Formula, Case, Method, Remark, Static relative permittivity εr (lowest principal value), Middle eigenvalue of ε_static, Largest principal static dielectric constant
rutile TiO2 with 1 La for Ti and 1 F for O in 16 formula units, "lowest arrangement found, stress-free, space group Cm, the ideal rutile cell's axes a ≤ b, single domain at 0 K and fixed strain", PBEsol, "the same calculation in r2SCAN+rVV10 missed its lab check; the rutile cell is partly reconstructed; the rutile cell can't hold a distortion that may lower it; a very soft mode makes the permittivity uncertain along one axis; the cell is polar, so this may be a frozen ferroelectric's response; undoped rutile TiO2 comes out much too soft", 48.3, 248, 456
perovskite SrTiO3/BaTiO3 (111) superlattice, "3 and 1 cation planes in turn, stress-free, space group Cm, pseudocubic axes a ≤ b ≤ c, single domain at 0 K and fixed strain", PBEsol, "the same calculation in r2SCAN+rVV10 missed its lab check; functionals disagree over twofold along one direction; the cell is polar, so this may be a frozen ferroelectric's response; its symmetry isn't settled; omits the quantum motion that keeps real SrTiO3 non-polar", 95.0, 194, 275
"(Zn + F)-doped rutile TiO2 (8-f.u. cell, 1 Ti replaced with Zn, 2 O replaced with F)", "lowest arrangement found, stress-free, space group C2/m, the ideal rutile cell's axes a ≤ b, single domain at 0 K and fixed strain", r2SCAN+rVV10 with PBEsol's Born charges and ε∞, this method missed its lab check; undoped rutile TiO2 comes out much too soft, 45.1, 106, 173
TiO2 in the rutile structure with Al on 2 of the Ti sites and 1 O site left vacant in 8 formula units, "lowest-energy ordering sampled, (100) thin film, biaxial misfit strain of +2%, P1 structure, undistorted rutile axes, clamped single domain at 0 K", PBEsol, "the same calculation in r2SCAN+rVV10 missed its lab check; the cell is polar, so this may be a frozen ferroelectric's response; undoped rutile TiO2 comes out much too soft", 26.0, 31.9, 101
TiO2 in the rutile structure with Y on 2 of the Ti sites and 1 O site left vacant in 8 formula units, "(101) layer lattice-matched by strain to IrO2, lowest in energy of the arrangements tried, space group P1, parent rutile cell axes, single domain under constant strain at 0 K", PBEsol, "the same calculation in r2SCAN+rVV10 missed its lab check; the rutile cell is partly reconstructed; the cell is polar, so this may be a frozen ferroelectric's response; undoped rutile TiO2 comes out much too soft", 20.5, 35.4, 72.9
perovskite polymorph of BaTiO3, "(001) film at +3% biaxial strain, space group Amm2, pseudocubic axes a ≤ b, single domain at 0 K and fixed strain", LDA, "the same calculation in r2SCAN+rVV10 missed its lab check; the cell is polar, so this may be a frozen ferroelectric's response", 21.9, 36.3, 66.5
perovskite-type SrHfO3 co-doped on the Hf sublattice with 1 Y and 1 Ta per 8 formula units, "lowest arrangement found, stress-free, space group P-1, pseudocubic axes a ≤ b ≤ c, single domain at 0 K and fixed strain", r2SCAN+rVV10 with PBEsol's Born charges and ε∞, this method missed its lab check, 26.7, 33.6, 38.3
8-formula-unit rutile TiO2 cell containing 1 Be in place of Ti and 1 more in interstitial positions, "energetically most favorable arrangement found, no external stress, P1 space group, axes of the rutile parent cell with a ≤ b, single-domain fixed-cell response at 0 K", r2SCAN+rVV10 with PBEsol's Born charges and ε∞, "this method missed its lab check; the rutile cell is partly reconstructed; the cell is polar, so this may be a frozen ferroelectric's response; undoped rutile TiO2 comes out much too soft", 61.8, 70.8, 281
perovskite SrTiO3/BaTiO3 (111) superlattice, "stress-free R3m phase, 1/1 cation-plane repeat, pseudocubic a ≤ b ≤ c, monodomain, clamped (constant strain) at 0 K", LDA, "the same calculation in r2SCAN+rVV10 missed its lab check; functionals disagree over twofold along one direction; the cell is polar, so this may be a frozen ferroelectric's response; omits the quantum motion that keeps real SrTiO3 non-polar", 141, 308, 308
perovskite cell of 8 CaTiO3 units with co-substitution of 1 Ca by La and 1 Ti by Al, "single stress-free SQS, space group P1, pseudocubic axes a ≤ b ≤ c, single-domain response at 0 K and constant strain", r2SCAN+rVV10 with PBEsol's Born charges and ε∞, "this method missed its lab check; a very soft mode makes the permittivity uncertain along one axis; functionals disagree over twofold along one direction; the cell is polar, so this may be a frozen ferroelectric's response; r2SCAN+rVV10 overestimates undoped CaTiO3's permittivity", 192, 214, 342
anatase-type TiO2 doped with 1 Ti-site Nd and 1 O-site F per 8 formula units, "most stable configuration found, fully relaxed cell, monoclinic Cm, parent anatase axes with a ≤ b, monodomain, constant strain, T = 0 K", PBEsol, "the same calculation in r2SCAN+rVV10 missed its lab check; a very soft mode makes the permittivity uncertain along one axis; functionals disagree over twofold along one direction; the cell is polar, so this may be a frozen ferroelectric's response", 26.0, 40.1, 488
perovskite-type SrTiO3 co-doped on the Ti sublattice with 1 Zn and 2 Nb per 8 formula units, "0 K clamped monodomain response, lowest-energy atomic arrangement found, zero-stress geometry in P4, axes apc ≤ bpc ≤ cpc", LDA, "the same calculation in r2SCAN+rVV10 missed its lab check; a very soft mode makes the permittivity uncertain along one axis; functionals give different space groups; the cell is polar, so this may be a frozen ferroelectric's response; omits the quantum motion that keeps real SrTiO3 non-polar", 73.8, 361, 361
anatase polymorph of TiO2 with 1 Ti-site vacancy and substitution of 4 O by F per 8 formula units, "space group P2, lowest-energy configuration sampled, fully relaxed at zero pressure, a ≤ b in the parent anatase frame, single domain, strain held fixed, 0 K", LDA, the same calculation in r2SCAN+rVV10 missed its lab check, 19.9, 43.4, 51.8
perovskite SrTiO3/SrZrO3 (111) superlattice, "2 and 2 cation planes in turn, stress-free, space group Pc, pseudocubic axes a ≤ b ≤ c, single domain at 0 K and fixed strain", PBEsol, the same calculation in r2SCAN+rVV10 missed its lab check; omits the quantum motion that keeps real SrTiO3 non-polar, 89.8, 151, 227
perovskite SrTiO3, "(001) film clamped to the lattice of SrMoO3, space group Ima2, pseudocubic axes a ≤ b, single domain at 0 K and fixed strain", LDA, "the same calculation in r2SCAN+rVV10 missed its lab check; the cell is polar, so this may be a frozen ferroelectric's response; omits the quantum motion that keeps real SrTiO3 non-polar", 62.4, 105, 163
rutile TiO2 with 4 Zr for Ti in 8 formula units, "one quasi-random cell, stress-free, space group P1, the ideal rutile cell's axes a ≤ b, single domain at 0 K and fixed strain", PBEsol, "the same calculation in r2SCAN+rVV10 missed its lab check; the cell is polar, so this may be a frozen ferroelectric's response; undoped rutile TiO2 comes out much too soft", 45.7, 149, 214
perovskite cell of 8 SrTiO3 units with co-substitution of 1 Ti by Sc and 1 O by F, "lowest-energy configuration found, relaxed at zero stress, space group Cm, pseudocubic axes a ≤ b ≤ c, single domain, clamped, 0 K", r2SCAN+rVV10 with PBEsol's Born charges and ε∞, "this method missed its lab check; a very soft mode makes the permittivity uncertain along one axis; the cell is polar, so this may be a frozen ferroelectric's response; omits the quantum motion that keeps real SrTiO3 non-polar", 84.2, 198, 451
"(P + N)-doped rutile TiO2 (8-f.u. cell, 1 Ti replaced with P, 1 O replaced with N)", "energetically most favorable arrangement found, no external stress, P1 space group, axes of the rutile parent cell with a ≤ b, single-domain fixed-cell response at 0 K", LDA, "the same calculation in r2SCAN+rVV10 missed its lab check; the cell is polar, so this may be a frozen ferroelectric's response; undoped rutile TiO2 comes out much too soft", 50.2, 65.5, 79.0
rutile TiO2, "(111) film at +3% biaxial strain, space group Cc, the ideal rutile cell's axes a ≤ b, single domain at 0 K and fixed strain", PBEsol, "the same calculation in r2SCAN+rVV10 missed its lab check; functionals disagree on how polar it is; the cell is polar, so this may be a frozen ferroelectric's response; undoped rutile TiO2 comes out much too soft", 106, 115, 336
perovskite-type SrTiO3 in which cerium replaces 1 of the titanium atoms in 4 formula units, "stress-free, space group P1, pseudocubic axes a ≤ b ≤ c, single domain at 0 K and fixed strain", PBEsol, "the same calculation in r2SCAN+rVV10 missed its lab check; the cell is polar, so this may be a frozen ferroelectric's response; omits the quantum motion that keeps real SrTiO3 non-polar", 30.1, 47.3, 53.3
perovskite polymorph of LaErO3, "space group Pnma, unstressed, pseudo-cubic axes ordered a ≤ b ≤ c, fixed-strain monodomain response at 0 K", PBEsol, -, 28.8, 32.7, 50.6
perovskite-type SrTiO3 in which barium replaces 1 of the strontium atoms in 4 formula units, "stress-free, space group Pm, pseudocubic axes a ≤ b ≤ c, single domain at 0 K and fixed strain", PBEsol, "the same calculation in r2SCAN+rVV10 missed its lab check; a lower form of the perovskite cell exists; functionals disagree over twofold along one direction; the cell is polar, so this may be a frozen ferroelectric's response; omits the quantum motion that keeps real SrTiO3 non-polar", 91.8, 178, 402
rutile TiO2 with 2 Al for Ti and 1 O vacancy in 16 formula units, "lowest arrangement found, (110) film strained 50% of the way to the lattice of RuO2, space group Cm, the ideal rutile cell's axes a ≤ b, single domain at 0 K and fixed strain", LDA, "the same calculation in r2SCAN+rVV10 missed its lab check; the rutile cell can't hold a distortion that may lower it; for one orientation of the dopants; the cell is polar, so this may be a frozen ferroelectric's response; undoped rutile TiO2 comes out much too soft", 65.1, 86.0, 154
anatase TiO2 with 1 Y for Ti and 1 Cl for O in 8 formula units, "lowest arrangement found, stress-free, space group P1, the ideal anatase cell's axes a ≤ b, single domain at 0 K and fixed strain", PBEsol, "the same calculation in r2SCAN+rVV10 missed its lab check; a very soft mode makes the permittivity uncertain along one axis; functionals disagree over twofold along one direction; functionals give different space groups; the cell is polar, so this may be a frozen ferroelectric's response", 25.0, 45.2, 114
anatase TiO2 with 1 Zn for Ti and 1 O vacancy in 8 formula units, "lowest arrangement found, stress-free, space group Cm, the ideal anatase cell's axes a ≤ b, single domain at 0 K and fixed strain", PBEsol, "the same calculation in r2SCAN+rVV10 missed its lab check; the cell is polar, so this may be a frozen ferroelectric's response", 23.4, 39.2, 60.3
anatase (TiO2)_8 containing 1 substitutional Te at Ti positions, "stress-free, space group Cm, the ideal anatase cell's axes a ≤ b, single domain at 0 K and fixed strain", PBEsol, "the same calculation in r2SCAN+rVV10 missed its lab check; functionals disagree on whether it's polar; the cell is polar, so this may be a frozen ferroelectric's response; the gap is narrow, which makes responses unsure", 31.1, 87.5, 89.8
rutile TiO2 supercell (8 formula units) with 1 Sn substituting for Ti, "(101)-oriented film, in-plane lattice fixed to that of SnO2, space group P1, axes as in undistorted rutile, single-domain state at 0 K, strain held fixed", LDA, "the same calculation in r2SCAN+rVV10 missed its lab check; for one orientation of the dopants; the cell is polar, so this may be a frozen ferroelectric's response; undoped rutile TiO2 comes out much too soft", 71.9, 96.8, 142
perovskite CaHfO3, "(111) film at -2% biaxial strain, space group P21/c, pseudocubic axes a ≤ b ≤ c, single domain at 0 K and fixed strain", r2SCAN+rVV10 with PBEsol's Born charges and ε∞, not checked against measurements, 21.7, 22.1, 30.8
Y/W co-substituted anatase TiO2 with 2 Y and 1 W on the Ti sublattice per 8 f.u., "space group P1, lowest-energy configuration sampled, fully relaxed at zero pressure, a ≤ b in the parent anatase frame, single domain, strain held fixed, 0 K", LDA, "the same calculation in r2SCAN+rVV10 missed its lab check; the anatase cell is partly reconstructed; a very soft mode makes the permittivity uncertain along one axis; functionals disagree over twofold along one direction; the cell is polar, so this may be a frozen ferroelectric's response", 15.7, 28.0, 211
rutile-based superlattice of TiO2 and SiO2 layered parallel to the (101) plane, "1 and 1 cation planes in turn, stress-free, space group P21, the ideal rutile cell's axes, single domain at 0 K and fixed strain", r2SCAN+rVV10 with PBEsol's Born charges and ε∞, "this method missed its lab check; the cell is polar, so this may be a frozen ferroelectric's response; undoped rutile TiO2 comes out much too soft", 31.7, 91.0, 106
TiO2 in the rutile structure with Al on 2 of the Ti sites and 1 O site left vacant in 16 formula units, "lowest-energy ordering sampled, (101) thin film, biaxial misfit strain of +1%, P1 structure, undistorted rutile axes, clamped single domain at 0 K", PBEsol, "the same calculation in r2SCAN+rVV10 missed its lab check; the rutile cell can't hold a distortion that may lower it; functionals disagree over twofold along one direction; for one orientation of the dopants; the cell is polar, so this may be a frozen ferroelectric's response; undoped rutile TiO2 comes out much too soft", 77.7, 112, 190
"Al/Ta co-substituted rutile TiO2 (1 Al and 1 Ta per 8 f.u., each replacing one Ti)", "monodomain (110) epilayer, -2% biaxial strain, most stable arrangement identified, sp. gr. Cm, ideal rutile crystal axes a ≤ b, constant-strain conditions at 0 K", r2SCAN+rVV10 with PBEsol's Born charges and ε∞, "this method missed its lab check; for one orientation of the dopants; the cell is polar, so this may be a frozen ferroelectric's response; undoped rutile TiO2 comes out much too soft", 36.5, 52.2, 104